DFT results

Task: estimate the transition-state theory on optB88-vdW//r²SCAN+rVV10 result for the reaction O-[C3H9Si]* + Hf(OiPr)4 → O-Hf(OiPr)3* + [C3H9Si]OiPr (Hf(OiPr)4 = tetraisopropoxohafnium) at a full inhibitor layer of (dimethylamino)trimethylsilane (bound by SiMe3(NMe2) + H* → SiC3H9* + C2H7N; 2.5 per nm²), less one molecule per cell, on amorphous HfO2 with 6.7×10¹⁴ OH/cm² (10 Pa gas pressure, 1.19 nm² cell) (remark: not checked against measurements; an upper limit; one patch of a glass that a learned potential made; with estimated vibrations).
Answer: log10 of the net turnover frequency in s⁻¹ at 150 °C, neglecting competing reactions 4.1, log10 of the net turnover frequency in s⁻¹ at 250 °C, neglecting competing reactions 4.1 and log10 of the net turnover frequency in s⁻¹ at 350 °C, neglecting competing reactions 4.0

Q: What does transition-state theory on optB88-vdW//r²SCAN+rVV10 give for the reaction O-[C3H9Si]* + Co(iPr-amd)2 → O-Co(iPr-amd)* + [C3H9Si]iPr-amd (Co(iPr-amd)2 = bis(N,N'-diisopropylacetamidinato)cobalt) at a full inhibitor layer of (dimethylamino)trimethylsilane (bound by SiMe3(NMe2) + H* → SiC3H9* + C2H7N; 2.8 per nm²), less one molecule per cell, on amorphous SiO2 with 4.1×10¹⁴ OH/cm² (10 Pa gas pressure, 1.45 nm² cell) (remark: not checked against measurements; a higher saddle may lie on the way; an unconfirmed saddle; one patch of a glass that a learned potential made; the separated products may be too high; the slab has a lower form; with estimated vibrations)?
A: The log10 of the net turnover frequency in s⁻¹ at 150 °C, neglecting competing reactions is -32.3, the log10 of the net turnover frequency in s⁻¹ at 250 °C, neglecting competing reactions is -27.1 and the log10 of the net turnover frequency in s⁻¹ at 350 °C, neglecting competing reactions is -23.5.

Task: estimate the optB88-vdW//r²SCAN+rVV10 result for the reaction RuCp2 → C10H9Ru* + H* (by C-H scission, with the H going to the surface's O; RuCp2 = bis(cyclopentadienyl)ruthenium) on W(110) with a (2×1) array of threefold-coordinated O adatoms at a coverage of 0.5 ML (surface cell area 1.13 nm²) (remark: r2SCAN+rVV10 missed its lab check on barriers).
Answer: activation barrier relative to the adsorbed state 0.65 eV and apparent activation energy relative to the separated reactants -0.11 eV

Task: estimate the transition-state theory on optB88-vdW//r²SCAN+rVV10 result for tricarbonyl(trimethylenemethane)ruthenium adsorbed on a full inhibitor layer of phenol (bound by phenol → C6H5O* + ½ H2; 5.6 per nm²), less one molecule per cell, on bare TiN(100) surface (10 Pa gas pressure, 1.78 nm² cell) (remark: not checked against measurements; with estimated vibrations).
Answer: log10 θ_eq of the intact molecule at 250 °C, neglecting reactions -5.7